Formula & Space group & Functional & Remark & Formation energy referenced to the Ibam phases of Cs$_{2}$CaTe$_{2}$ and Cs$_{2}$CaS$_{2}$ [meV atom⁻¹] \\
\hline
Cs$_{2}$CaTeS & Ima2, no. 46 & DFT (PBEsol) & doubtful: the cell and its end members may not have kept one structure & 8.107 \\